Computed values

formula; symmetry; system; theory; result
Ti3Sn; Pm-3m; uniaxial [111] strain of -0.5%; DFT (PBEsol); lowest optical phonon at the zone centre (negative if imaginary) 164.8 cm⁻¹
SnTiGe2Te2; P4mm; -; rev-vdW-DF2; computed band gap 0.00 eV